Calculated properties

When SiGe (F-43m) with V on 6.25% of the Si sites (1.5×10²¹ cm⁻³) (ordered alloy, periodic array of neutral dopants, at the undoped r2SCAN lattice, no spin-orbit coupling) is calculated with LAK on r2SCAN geometries (remark: not checked against measurements), the V character of the CBM is 23 % and the spin splitting at the bottom of the conduction band (E_minority − E_majority) is 0.049 eV.